Simulation summary

With GAM, we obtain for Ca2AlTaO6 (Fm-3m) (on the lattice of Sr2AlTaO6) a theoretical E<sub>gap</sub> of 3.53 eV. With hybrid DFT (HSE06), we obtain for Pb6Se2S3 (C2) a theoretical E<sub>gap</sub> of 0.00 eV. With hybrid DFT (HSE06), we obtain for VHf<sub>2</sub>S<sub>3</sub>Se<sub>3</sub> (P3m1, no. 156) (remark: doubtful) a theoretical E<sub>gap</sub> of 0.56 eV. Calculations on La<sub>2</sub>GaSn (Amm2, no. 38) with r2SCAN+D3(BJ) yield a theoretical E<sub>gap</sub> of 0.00 eV. With revTPSS, we obtain for GeSi<sub>2</sub> (Imma, no. 74) a theoretical E<sub>gap</sub> of 0.42 eV. Calculations on W<sub>2</sub>SeS<sub>2</sub>Te (Cm, no. 8) (-0.5% uniaxial deformation along [001]) with BEEF-vdW yield a theoretical E<sub>gap</sub> of 0.53 eV. With hybrid DFT (HSE06), we obtain for dicobalt carbide (Co<sub>2</sub>C) (Pnnm, no. 58) (+1.2% uniaxial deformation along [100]) a theoretical E<sub>gap</sub> of 0.00 eV. Calculations on Y<sub>2</sub>AlN (C2/m, no. 12) with HSEsol yield a theoretical E<sub>gap</sub> of 0.00 eV. Calculations on Hf<sub>2</sub>TiCoV<sub>4</sub>Ge<sub>4</sub> (Amm2, no. 38) with DFT-PBEsol yield a theoretical E<sub>gap</sub> of 0.00 eV. Calculations on Si<sub>2</sub>Te<sub>3</sub>S (C2, no. 5) with hybrid DFT (HSE06) yield a theoretical E<sub>gap</sub> of 2.00 eV. Calculations on K<sub>2</sub>PtS<sub>2</sub> (Immm, no. 71) with mBJ yield a theoretical E<sub>gap</sub> of 1.98 eV. Calculations on RbLiMgO<sub>2</sub> (C2/m, no. 12) with hybrid DFT (HSE06) yield a theoretical E<sub>gap</sub> of 4.93 eV. Calculations on CsScCdCl<sub>6</sub> (P312, no. 149) with evGW0@r2SCAN yield a theoretical E<sub>gap</sub> of 7.63 eV. Calculations on AgAlS2 (P3m1) with v2-sregTM yield a theoretical E<sub>gap</sub> of 2.09 eV. Experiment gives AgAlS2 (chalcopyrite, I-42d) a band gap of 3.13 eV. Calculations on PdNi<sub>2</sub>Ga (P4/mmm, no. 123) (biaxially strained by -0.8% in the (110) plane) with hybrid DFT (HSE06) (remark: doubtful: it relaxed to a cell whose proportions differ from the given one's by over 8%) yield a theoretical E<sub>gap</sub> of 0.00 eV. With DFT-PBEsol, we obtain for alpha-beryllium sulfate (external pressure of 1.5 GPa) a theoretical E<sub>gap</sub> of 7.10 eV.